compound & case & theory & remark & log10 of the rate constant of the reaction from the adsorbed state in s⁻¹ (250 °C) \\
\hline
amorphous SiO$_2$ surface with an OH density of 4.1 nm⁻² & reaction O-[C4H12NSi]* + Ta(NMe2)5 → O-Ta(NMe2)4* + [C4H12NSi]NMe2 (Ta(NMe2)5 = pentakis(dimethylamido)tantalum) at a full inhibitor layer of bis(dimethylamino)dimethylsilane (bound by SiMe2(NMe2)2 + H* → SiC4H12N* + C2H7N; 2.1 per nm²), 1.45 nm² supercell, gas pressure 10 Pa & transition-state theory on optB88-vdW//r2SCAN+rVV10 & not checked against measurements; a higher saddle may lie on the way; an unconfirmed saddle; one patch of a glass that a learned potential made; the slab has a lower form; with estimated vibrations & -22.9 \\
amorphous HfO$_2$ surface with an OH density of 6.7 nm⁻² & reaction [C4H9S]* + Hf(NMe2)4 → NMe2* + [C4H9S]Hf(NMe2)3 (Hf(NMe2)4 = tetrakis(dimethylamido)hafnium) at a full inhibitor layer of butanethiol (bound by BuSH + OH* → C4H9S* + H2O; 3.3 per nm²), 1.19 nm² supercell, gas pressure 10 Pa & transition-state theory on rev-vdW-DF2//r2SCAN+rVV10 & not checked against measurements; from a constrained structure, not a true saddle; one patch of a glass that a learned potential made; with estimated vibrations & -4.2 \\